DFT results

Crystal; Case; Method; Remark; Result
amorphous SiO2 with 4.1 OH per nm²; "band of the skeletal bend at N bonded to two C and Si (mixed with the skeletal bend at Si bonded to two C, N and O; one mode per cell) at the reacting site after the step O-H* + SiMe3(NMe2) → O-SiMe2(NMe2)* + CH4, 1.5 nm² cell"; PBEsol; "such values missed their lab check in r2SCAN+rVV10; one small patch, and a learned potential made the glass; the product may have lower forms; less sure, as it couples to atoms that were held"; ω_harm 423 cm⁻¹
hydroxylated (-111) surface of monoclinic HfO2 with 2.3 terminal OH/nm² and 2.3 bridging OH/nm²; gain peak (mostly the C-C stretch of CH bonded to two C) in the infrared difference spectrum (after less before, reacting groups only, field normal to the surface, 20 cm-1 line width) of the step OH* + aniline → NHPh* + H2O, 1.3 nm² cell; r2SCAN+rVV10; "such values missed their lab check in r2SCAN+rVV10; the product may have lower forms"; ω_harm 1624 cm⁻¹
Si(001)(2×1)-H; "band of the rock of SiH2 bonded to two Si (the lower in wavenumber of 2 such; one mode per cell) at the reacting site before the step H* + H* → H2(g) (with both atoms from the first of two neighbouring top atoms that aren't dimerised (SiH-H and SiH-H); each site atom also has an outer H), 2.4 nm² cell"; r2SCAN+rVV10; less sure, as it couples to atoms that were held; "ω_harm 381 cm⁻¹; harmonic wavenumber ν̃ of the deuterated analogue (D instead of H) 302 cm⁻¹"
4H-SiC; N–P defect pair (N(i)–P(Si)), 4H polytype, charge 0, Cs symmetry, local vibrational mode: the 3rd highest of 3, mostly of atoms other than the defect's N and P, in a phonon gap; r2SCAN; its lab check passed, but had no case like this; "harmonic vibrational wavenumber 670 cm⁻¹; harmonic vibrational frequency with carbon-13 substituted for carbon-12 at a neighbouring site 1.82 Å from the defect's phosphorus atom 661 cm⁻¹"